Simulation summary

α-Al2O3, N–Ca complex (NO–CaAl), charge -1, spin 1/2, about C1 symmetry, nucleus: N with 3 Al at 1.86 to 1.96 Å and 1 Ca at 2.31 Å, part of the defect and with the most spin by r2SCAN on HSE06 geometries (remark: in a test radical the isotropic part was over 25% off the all-electron value) -> isotropic hyperfine parameter A_iso of ¹⁴N 45.9 MHz, axial part b of the ¹⁴N hyperfine interaction (A∥ = a_iso + 2b) 39.5 MHz
β-Si3N4(0001) with 6.0 NH2 and 6.0 NH per nm², etch step (*N)2(*NH)SiCl + Cl2(g) → (*N)(*NH)SiCl2 + *NCl (Cl2 breaking the Si-N back bond (to *N)), 1.50 nm² cell by r2SCAN+rVV10 -> Si–Cl distance of the newly created bond at the product geometry 2.34 angstrom, N–Cl distance of the newly created bond at the product geometry 1.77 angstrom
Cu_5/θ-TaN(0001) with 1 ML NH occupying the next N sites by DFT (PBEsol) (remark: an idealized termination; the same calculation in r2SCAN+rVV10 missed its lab check; reactions weren't searched for, so a lower one may exist) -> energy of the configuration with broken surface bonds relative to the lowest-energy intact one -0.45 eV
Al at the coincidence boundary between Mo (001) and TiN (001), Mo-site substitutional solute 3.1 Å off the interface plane, 1 solute per 0.79 nm², 8:9 surface-cell ratio, 45° in-plane rotation, TiN under -0.7% and -0.7% strain by r2SCAN meta-GGA (remark: not checked against measurements; an idealized interface, with no sites tried inside the TiN) -> ΔE_seg (bulk Mo substitutional reference, negative = exothermic segregation) 0.03 eV
zinc blende BP in F-43m, substitutional Pd on the B site (PdB) by HSE06 hybrid DFT (remark: less sure for a partly filled d or f shell; a charge may not be stable) -> E(+/2+) - E_VBM 0.00 eV, E_CBM - E(+/2+) 1.96 eV
amorphous oxide of In and Zn in the atomic ratio 1:2, Zn atom (bonded to 4 O; to 5 O without the defect; 3.59 Å from the defect) at an O vacancy (charge +2; the missing O was bonded to 2 In and 2 Zn; nearest metals In at 2.4 Å, In at 2.4 Å, Zn at 2.5 Å, Zn at 2.5 Å and Zn at 2.8 Å) by LAK on r2SCAN geometries (remark: such values missed their lab check; a learned potential made the glass; includes a lasting rearrangement of the glass) -> C_Q(⁶⁷Zn) 16.0 MHz
gaseous SFBr, name: bromofluorosulfur by binary-encounter-Bethe (BEB) theory on G0W0 levels//ωB97X-D3(BJ) (remark: not checked against measurements) -> E(σ_max) for electron-impact ionization 74 eV
adsorbate-free monoclinic HfO2(-111) surface, ordered monolayer of the carboxylic acid C7H5F9O2 (R-COOH → RCOO* + H*, R = 1H,1H,2H,2H-perfluorohexyl, H* on a surface anion), packing density 2.29 molecules/nm², 1 per supercell by r2SCAN+rVV10 on rev-vdW-DF2 geometries (remark: not checked against measurements) -> monolayer formation energy per molecule from the uncoated substrate and the vapor (negative values favorable) -3.35 eV